Computed values

formula  symmetry  system  functional  remark  result
Nb3Rh  No. 225  -  DFT (r2SCAN)  -  near-Fermi-level density of states (DOS, window half-width ≈ 0.4 eV) 0.688 states/eV per atom
CaRhSb2  No. 160  -  PET-OMat-S (machine-learned potential)  -  shear modulus (VRH average) 17.72 GPa; modulus of elasticity (Hill average) 48.68 GPa; C11 96.71 GPa; C12 72.29 GPa; C13 48.34 GPa; C33 69.85 GPa
La6Bi2AsTe3  No. 2  point defect Pb_Bi, 1/6 substitution  rev-vdW-DF2  -  near-Fermi-level density of states (DOS, window half-width ≈ 0.4 eV) 0.392 states/eV per atom
RuNbO4  P-421m  -  r2SCAN+D3(BJ)-ATM  -  near-Fermi-level density of states (DOS, window half-width ≈ 0.4 eV) 0.351 states/eV per atom
GaAl4InP3Sb3  No. 6  -  DFT (r2SCAN)  -  cell volume per atom 25.4 Å³/atom
RuCoGa2  No. 225  (110) slab, 10.3 Å thick layer  MGGAC  -  work function Φ 4.84 eV
Pt3Cu  P4/mmm  (110) surface, 9.7 Å film  DFT (PBEsol)  -  work function Φ 5.60 eV
ScHf2Zn9  No. 12  (100) slab, 12.5 Å thick layer  r2SCAN+SOC  -  work function Φ 4.10 eV
Os2SiGe  P21  -  TPSS  -  formation energy -0.16 eV/atom
CuAgSnS2Se  No. 4  -  revTPSS  doubtful: it includes the strain energy of another functional's geometry  ΔH_mix relative to Ag2SnS2Se (Cmc21) and Cu2SnS2Se (Cmc21) -0.706 meV per atom
CuGaAl  No. 129  (100) slab, 10.2 Å thick layer  GAM  doubtful  near-Fermi-level density of states (DOS, window half-width ≈ 0.2 eV) 0.290 states/eV per atom
CoIrAl6  No. 8  -  PBEsol+DMFT  -  largest lasting magnetic moment of any d shell in the paramagnetic regime 0.663 μB; maximum short-time (τ = 0) d-shell moment 1.565 μB; quasiparticle mass enhancement 1.586
FeNbGe2  P4/nmm  V substituting for Nb, 1 in 8  DFT (r2SCAN)  -  substitution energy E_sub 0.72 eV
AgInSe2 (silver indium selenide)  -  (11-20) film, ~9 Å thick, indexed on the ordered crystal's axes, outermost Se replaced by Te  hybrid DFT (HSE06)  -  electron affinity χ 4.35 eV
Cu3PSe4 (copper selenophosphate)  No. 215  -  DFT (PBEsol)  -  near-Fermi-level density of states (DOS, window half-width ≈ 0.4 eV) 0.385 states/eV per atom
Pt2SeS3  No. 164  -  rev-vdW-DF2  -  cell volume per atom 18.9 Å³/atom
RaB2PbO6  No. 148  point defect F_i^{0}, 30-atom host supercell, chemical potentials taken from the elemental phases  DFT (PBEsol)  -  formation energy -0.69 eV
Ag5InSn  No. 123  point defect Sb_Sn, 1/4 substitution  SCAN+rVV10  -  near-Fermi-level density of states (DOS, window half-width ≈ 0.4 eV) 0.335 states/eV per atom
Fe6Co5Ni  -  (10-10) film, roughly 10 Å in thickness, corresponding to a {211} face of the cubic parent  DFT (r2SCAN)  -  net magnetization 2.34 Bohr magnetons per atom
NaLaTi2O6 (sodium lanthanum titanate)  No. 146  point defect v_Ti^{0} (site 2 of 2), 40-atom host supercell, chemical potentials taken from the elemental phases  rSCAN  doubtful: it includes the strain energy of another functional's geometry  formation energy 16.12 eV
LaIr2Al3  Cmcm  (110) surface, 18.5 Å film  DFT (PBEsol)  -  surface energy 1.73 J m-2
In3AlSb4  C2/m  -  DFT (PBEsol)  -  shortest interatomic distance 2.842 Å
Y6Pt13Ga4  Im-3m  Ni substituting for Pt (next to 6 Y), 1 in 26  hybrid DFT (HSE06)  -  substitution energy E_sub 2.17 eV
Cu2HgIn2S5  No. 8  (010) slab, 7.9 Å thick layer  HISS  -  calculated min. direct gap 1.896 eV